Computed values

According to r²SCAN+rVV10 and r²SCAN, Sr2Ca2Sb2O (space group I4/mmm) has a strongest infrared line of 300 cm-1, a strongest infrared line's intensity of 1643 km/mol, a total infrared intensity of 3338 km/mol and a highest polar longitudinal frequency of 350 cm-1.
At the r²SCAN level, β-RuP4 (space group P-1) shows a strongest infrared line of 288 cm-1, a strongest infrared line's intensity of 464 km/mol, a total infrared intensity of 1397 km/mol and a highest polar longitudinal frequency of 519 cm-1.
According to r²SCAN+U, hexagonal AgCoO2 (space group P63/mmc, #194) has a strongest infrared line of 593 cm-1, a strongest infrared line's intensity of 1187 km/mol, a total infrared intensity of 1479 km/mol and a highest polar longitudinal frequency of 711 cm-1.
According to r²SCAN, chalcopyrite AgGaS2 (space group I-42d, #122) has a strongest infrared line of 314 cm-1, a strongest infrared line's intensity of 480 km/mol, a total infrared intensity of 1097 km/mol and a highest polar longitudinal frequency of 389 cm-1.
At the r²SCAN level, CaSnTeO6 (space group P-31c) shows a strongest infrared line of 531 cm-1, a strongest infrared line's intensity of 2370 km/mol, a total infrared intensity of 5540 km/mol and a highest polar longitudinal frequency of 719 cm-1.
At the r²SCAN+U and HSE06 level, γII-Li2MnO4Si shows a strongest infrared line of 889 cm-1, a strongest infrared line's intensity of 885 km/mol, a total infrared intensity of 4473 km/mol and a highest polar longitudinal frequency of 1009 cm-1.
At the r²SCAN+rVV10 and r²SCAN level, orthorhombic N2O3 (space group P212121, #19) shows a strongest infrared line of 1944 cm-1, a strongest infrared line's intensity of 548 km/mol, a total infrared intensity of 2288 km/mol and a highest polar longitudinal frequency of 1979 cm-1.
At the r²SCAN and HSE06 level, orthorhombic Ba4Cu6La2O13 (space group Fmmm, #69) shows a strongest infrared line of 334 cm-1, a strongest infrared line's intensity of 2629 km/mol, a total infrared intensity of 16480 km/mol and a highest polar longitudinal frequency of 676 cm-1.
According to r²SCAN, M-fergusonite DyO4Ta has a strongest infrared line of 550 cm-1, a strongest infrared line's intensity of 1278 km/mol, a total infrared intensity of 5820 km/mol and a highest polar longitudinal frequency of 834 cm-1.
At the r²SCAN+U and HSE06 level, orthorhombic BaCoO6Se2 (space group Pnma, #62) shows a strongest infrared line of 703 cm-1, a strongest infrared line's intensity of 1133 km/mol, a total infrared intensity of 4776 km/mol and a highest polar longitudinal frequency of 828 cm-1.
At the r²SCAN+U+rVV10 and HSE06 level, monoclinic MnBr2·2H2O (space group C2/m, #12) shows a strongest infrared line of 3597 cm-1, a strongest infrared line's intensity of 3309 km/mol, a total infrared intensity of 6947 km/mol and a highest polar longitudinal frequency of 3653 cm-1.
According to r²SCAN and HSE06, Ca2AgCuF8 (space group P-1) has a strongest infrared line of 250 cm-1, a strongest infrared line's intensity of 562 km/mol, a total infrared intensity of 2899 km/mol and a highest polar longitudinal frequency of 550 cm-1.
At the r²SCAN+rVV10 and r²SCAN level, rhombohedral AgSTeY (space group R-3m, #166) shows a strongest infrared line of 262 cm-1, a strongest infrared line's intensity of 785 km/mol, a total infrared intensity of 1457 km/mol and a highest polar longitudinal frequency of 308 cm-1.
According to r²SCAN+rVV10 and r²SCAN, hexagonal K2S2 (space group P-62m, #189) has a strongest infrared line of 179 cm-1, a strongest infrared line's intensity of 137 km/mol, a total infrared intensity of 380 km/mol and a highest polar longitudinal frequency of 229 cm-1.
At the r²SCAN+U and HSE06 level, rhombohedral B2CoO6Si (space group R-3, #148) shows a strongest infrared line of 1263 cm-1, a strongest infrared line's intensity of 4643 km/mol, a total infrared intensity of 9302 km/mol and a highest polar longitudinal frequency of 1446 cm-1.
At the r²SCAN+rVV10 and r²SCAN level, tetragonal SeTeZn2 (space group I-42d, #122) shows a strongest infrared line of 197 cm-1, a strongest infrared line's intensity of 212 km/mol, a total infrared intensity of 637 km/mol and a highest polar longitudinal frequency of 235 cm-1.
According to r²SCAN, Cs2Al2As2O7 (space group Imm2) has a strongest infrared line of 736 cm-1, a strongest infrared line's intensity of 2176 km/mol, a total infrared intensity of 7252 km/mol and a highest polar longitudinal frequency of 965 cm-1.
According to r²SCAN, monoclinic LaP2 (space group Cc, #9) has a strongest infrared line of 160 cm-1, a strongest infrared line's intensity of 100 km/mol, a total infrared intensity of 1416 km/mol and a highest polar longitudinal frequency of 445 cm-1.
At the r²SCAN+U and HSE06 level, monoclinic Ni3O16Te2Ti3 (space group Cm, #8) shows a strongest infrared line of 315 cm-1, a strongest infrared line's intensity of 3042 km/mol, a total infrared intensity of 24738 km/mol and a highest polar longitudinal frequency of 788 cm-1.
At the r²SCAN level, tetragonal ClHYb (space group P4/nmm, #129) shows a strongest infrared line of 868 cm-1, a strongest infrared line's intensity of 1334 km/mol, a total infrared intensity of 2105 km/mol and a highest polar longitudinal frequency of 1101 cm-1.
According to r²SCAN+rVV10 and r²SCAN, beta-GeS2 has a strongest infrared line of 356 cm-1, a strongest infrared line's intensity of 158 km/mol, a total infrared intensity of 712 km/mol and a highest polar longitudinal frequency of 455 cm-1.
At the r²SCAN+rVV10 and r²SCAN level, rhombohedral BeTe2Zn (space group R3m, #160) shows a strongest infrared line of 397 cm-1, a strongest infrared line's intensity of 618 km/mol, a total infrared intensity of 1115 km/mol and a highest polar longitudinal frequency of 483 cm-1.
At the PBEsol+U level, rhombohedral GeO24P6Ta3 (space group R3, #146) shows a strongest infrared line of 933 cm-1, a strongest infrared line's intensity of 9862 km/mol, a total infrared intensity of 44378 km/mol and a highest polar longitudinal frequency of 1230 cm-1.
According to r²SCAN+rVV10 and r²SCAN, Sr2ZnSbP (space group Cmc21) has a strongest infrared line of 209 cm-1, a strongest infrared line's intensity of 424 km/mol, a total infrared intensity of 1744 km/mol and a highest polar longitudinal frequency of 332 cm-1.
At the r²SCAN level, rhombohedral Li2O11Ta4 (space group R-3c, #167) shows a strongest infrared line of 512 cm-1, a strongest infrared line's intensity of 3064 km/mol, a total infrared intensity of 27262 km/mol and a highest polar longitudinal frequency of 917 cm-1.
According to r²SCAN+U+rVV10 and HSE06, Rb2MnCl6 (space group Fm-3m) has a strongest infrared line of 349 cm-1, a strongest infrared line's intensity of 665 km/mol, a total infrared intensity of 837 km/mol and a highest polar longitudinal frequency of 369 cm-1.
According to r²SCAN, monoclinic Ca5N6Si2 (space group C2/m, #12) has a strongest infrared line of 810 cm-1, a strongest infrared line's intensity of 1443 km/mol, a total infrared intensity of 13418 km/mol and a highest polar longitudinal frequency of 907 cm-1.
According to r²SCAN+U+rVV10 and HSE06, monoclinic FeI2 (space group C2/m, #12) has a strongest infrared line of 128 cm-1, a strongest infrared line's intensity of 157 km/mol, a total infrared intensity of 334 km/mol and a highest polar longitudinal frequency of 204 cm-1.
At the r²SCAN+rVV10 and HSE06 level, monoclinic Mn2PtS6 (space group C2/m, #12) shows a strongest infrared line of 283 cm-1, a strongest infrared line's intensity of 1592 km/mol, a total infrared intensity of 3320 km/mol and a highest polar longitudinal frequency of 377 cm-1.
At the r²SCAN level, trigonal AlLaO6Te (space group P-31c, #163) shows a strongest infrared line of 525 cm-1, a strongest infrared line's intensity of 2311 km/mol, a total infrared intensity of 6962 km/mol and a highest polar longitudinal frequency of 779 cm-1.
According to r²SCAN, SrZnF4 (space group Cmc21) has a strongest infrared line of 227 cm-1, a strongest infrared line's intensity of 292 km/mol, a total infrared intensity of 1309 km/mol and a highest polar longitudinal frequency of 506 cm-1.
According to r²SCAN, tetragonal As4HgMgSi2 (space group I-4, #82) has a strongest infrared line of 388 cm-1, a strongest infrared line's intensity of 983 km/mol, a total infrared intensity of 2212 km/mol and a highest polar longitudinal frequency of 403 cm-1.